Simulation summary

formula	system	theory	remark	thermodynamic energy threshold E_thr at 0 K [eV]
the gas-phase dissociative electron attachment e⁻ + InH(NH2) → InH + NH2⁻	-	PBE0-D3(BJ)//ωB97X-D3(BJ)	not checked against measurements	1.10
gas-phase dissociative ionization e⁻ + GaMe(NEt2) → Ga(NEt2) + CH3⁺ + 2 e⁻	-	ωB97M-V//ωB97X-D3(BJ)	not checked against measurements	10.79
gas-phase dissociative ionization e⁻ + dmap → (CH3)2NCH2CHO⁺ + CH3 + 2 e⁻	parent molecule: 1-dimethylamino-2-propoxyl radical	CCSD(T)//ωB97X-D3(BJ)	not checked against measurements	8.29
dissociative electron attachment to gas-phase SbCl2(NCO) yielding Cl⁻ and SbCl(NCO)	-	r2SCAN-D4//ωB97X-D3(BJ)	not checked against measurements	-0.17
the gas-phase ion-pair formation e⁻ + MnI(CO)3 → MnI(CO)2⁻ + CO⁺ + e⁻	-	B2GP-PLYP-D3(BJ)//ωB97X-D3(BJ)	not checked against measurements; the double hybrid and the other functionals disagree; a ground state's spin is unsure	14.11
dissociative electron attachment to gas-phase Co(O)H2 yielding Co(O)H⁻ + H	-	PBE0-D3(BJ)//ωB97X-D3(BJ)	not checked against measurements; the double hybrid and the other functionals disagree; a species has a lower, rearranged form; the neutral has a lower form	-0.94
gas-phase dissociative electron attachment e⁻ + NbCl4(NHMe) → NbCl3(NHMe)⁻ + Cl	-	ωB97M-V//ωB97X-D3(BJ)	not checked against measurements	1.13
dissociative electron attachment to gas-phase MoO2Cl(NH2) yielding O⁻ and MoOCl(NH2)	-	CCSD(T)//ωB97X-D3(BJ)	not checked against measurements; some of this molecule's thresholds have a large triples correction; a ground state's spin is unsure	5.17
gas-phase ion-pair formation e⁻ + AuMe(PMe3) → Au(PMe3)⁺ + CH3⁻ + e⁻	-	r2SCAN-D4//ωB97X-D3(BJ)	not checked against measurements	8.85
capture of a free electron by vapor-phase Ni(CO)4 with dissociation to Ni(CO)3⁻ + CO	-	r2SCAN-D4//ωB97X-D3(BJ)	not checked against measurements; the double hybrid and the other functionals disagree	-0.08
the gas-phase dissociative electron attachment e⁻ + IrCp(CO)(PF3) → IrCp(CO)⁻ + PF3	-	r2SCAN-D4//ωB97X-D3(BJ)	not checked against measurements	1.39
gas-phase H2O⁺ formation via e⁻ + ZrCl4(OH2) → ZrCl4 + H2O⁺ + 2e⁻	-	PBE0-D3(BJ)//ωB97X-D3(BJ)	not checked against measurements	12.99